Computed values

## LaSc₂In₃ (P4/mmm, tetragonal), Mn on the Sc site (MnSc), substitution level 1/8
v2-sregTM results
average DOS within approximately ±0.4 eV of the Fermi level: 0.737 states/eV per atom
spin polarization around the Fermi energy: -0.87 %
M_tot per cell: 4.401 μB
highest spin magnetic moment among all atomic sites: 3.692 μB

## GeSi₄C₂ (Cm, monoclinic), neutral Si-site vacancy (VSi) (site 4 of 8), supercell size: 42 atoms
OFR2 results
average DOS within approximately ±0.4 eV of the Fermi level: 0.169 states/eV per atom

## La4PoTe3 (Pm-3m)
r²SCAN results
average DOS within approximately ±0.4 eV of the Fermi level: 0.676 states/eV per atom
Hill shear modulus: 22.21 GPa
Hill-averaged Young's modulus: 58.89 GPa
enthalpy of mixing ΔH_mix from the Fm3̄m end members LaPo and LaTe: 5.749 meV atom⁻¹
Voigt-Reuss-Hill Poisson ratio ν_VRH: 0.326
isotropic aggregate VP: 3.546 km s⁻¹

## Ni₄Co₃In₃ (P2/m, monoclinic)
HSE results
average DOS within approximately ±0.4 eV of the Fermi level: 0.297 states/eV per atom
spin polarization around the Fermi energy: -6.46 %
highest spin magnetic moment among all atomic sites: 2.242 μB

## Zr₃PtNiAuZn₃ (P3, trigonal)
HSE results
average DOS within approximately ±0.4 eV of the Fermi level: 0.476 states/eV per atom

## Ti₂W₂N₃ (I4/mmm, tetragonal), C on the N site (CN) (next to 4 Ti and 2 W), substitution level 1/15
GGA-PBEsol results
average DOS within approximately ±0.4 eV of the Fermi level: 0.363 states/eV per atom

## MgY2S3 (P-3m1), neutral S vacancy (next to 6 Y), 24-atom cell
GGA-PBEsol results
average DOS within approximately ±0.4 eV of the Fermi level: 0.339 states/eV per atom

## ReMoAu₁₀ (Imm2, orthorhombic)
r²SCAN results
average DOS within approximately ±0.4 eV of the Fermi level: 0.526 states/eV per atom
spin polarization around the Fermi energy: 21.05 %
highest spin magnetic moment among all atomic sites: 1.606 μB
enthalpy of mixing ΔH_mix from the P6̄2m end members MoAu₅ and ReAu₅: 3.138 meV atom⁻¹

## quaternary Heusler CrFeCoGa, Ni on the Cr site (NiCr), substitution level 1/8
r²SCAN results
remark: doubtful: the cells may be in different spin or electronic states, so their differences needn't come from the stated change
average DOS within approximately ±0.4 eV of the Fermi level: 0.855 states/eV per atom
spin polarization around the Fermi energy: 17.18 %
M_tot per cell: 21.28 μB
highest spin magnetic moment among all atomic sites: 2.262 μB

## Zn3Al (P4/mmm), neutral Zn-on-Al antisite, 32-atom cell
r²SCAN results
average DOS within approximately ±0.4 eV of the Fermi level: 0.279 states/eV per atom

## AuAg₄In₇ (Amm2, orthorhombic)
rev-vdW-DF2 results
average DOS within approximately ±0.4 eV of the Fermi level: 0.374 states/eV per atom

## Pd₃Au₄ (Immm, orthorhombic)
GGA-PBEsol results
average DOS within approximately ±0.4 eV of the Fermi level: 0.709 states/eV per atom

## LaAu6Si2 (P4/mmm), neutral Si vacancy, 36-atom cell
r²SCAN results
average DOS within approximately ±0.4 eV of the Fermi level: 0.321 states/eV per atom

## TiNi4Cu (F-43m), Fe substituting for Cu, 1 in 4
vdW-DF-C09 results
average DOS within approximately ±0.4 eV of the Fermi level: 0.888 states/eV per atom
spin polarization around the Fermi energy: -22.04 %
M_tot per cell: 3.776 μB
highest spin magnetic moment among all atomic sites: 2.845 μB

## YCoSb2 (P4/nmm), neutral Y vacancy, 32-atom cell
HSE03 results
average DOS within approximately ±0.4 eV of the Fermi level: 0.357 states/eV per atom
spin polarization around the Fermi energy: -17.55 %
M_tot per cell: 14.03 μB
highest spin magnetic moment among all atomic sites: 1.761 μB

## CoNiAs (Pnma, orthorhombic), neutral Ni on the As site (NiAs), supercell size: 24 atoms
GGA-PBEsol results
average DOS within approximately ±0.4 eV of the Fermi level: 0.823 states/eV per atom
spin polarization around the Fermi energy: -22.31 %
M_tot per cell: 3.764 μB
highest spin magnetic moment among all atomic sites: 0.870 μB

## Ba₃FeBi₂O₉ (P3̄m1, trigonal), neutral native O interstitial (Oᵢ), supercell size: 30 atoms
r²SCAN results
average DOS within approximately ±0.4 eV of the Fermi level: 0.084 states/eV per atom
spin polarization around the Fermi energy: -13.23 %
M_tot per cell: 8.801 μB
highest spin magnetic moment among all atomic sites: 3.813 μB

## Nb5GaSb2 (C2/c), neutral Sb vacancy, 32-atom cell
GGA-PBEsol results
average DOS within approximately ±0.4 eV of the Fermi level: 0.668 states/eV per atom

## La₂YBiTe₂ (C2, monoclinic)
r²SCAN results
average DOS within approximately ±0.4 eV of the Fermi level: 0.568 states/eV per atom
Hill shear modulus: 28.69 GPa
Hill-averaged Young's modulus: 73.77 GPa
enthalpy of mixing ΔH_mix from the Immm end members Y₃BiTe₂ and La₃BiTe₂: 10.90 meV atom⁻¹
Voigt-Reuss-Hill Poisson ratio ν_VRH: 0.285
isotropic aggregate VP: 3.730 km s⁻¹

## La2Zn5Al3 (P-4m2)
SOGGA results
average DOS within approximately ±0.4 eV of the Fermi level: 0.456 states/eV per atom

## TiPt2Se3Te3 (P3m1)
rVV10 results
average DOS within approximately ±0.4 eV of the Fermi level: 0.510 states/eV per atom
spin polarization around the Fermi energy: 27.83 %
highest spin magnetic moment among all atomic sites: 0.384 μB

## MoN (P63/mmc), Sr substituting for Mo (site 1 of 2), 1 in 16
AM05 results
average DOS within approximately ±0.4 eV of the Fermi level: 0.405 states/eV per atom

## CrIr2Rh (I4/mmm), neutral Cr vacancy, 32-atom cell
r²SCAN results
average DOS within approximately ±0.4 eV of the Fermi level: 0.999 states/eV per atom
spin polarization around the Fermi energy: 11.36 %
M_tot per cell: 12.87 μB
highest spin magnetic moment among all atomic sites: 2.500 μB

## SrPt₃P (C2/m, monoclinic)
HSE results
average DOS within approximately ±0.4 eV of the Fermi level: 0.321 states/eV per atom